formula  symmetry  functional  average electron effective mass [m₀]
SnSiS4  I-4  DFT-PBEsol  0.40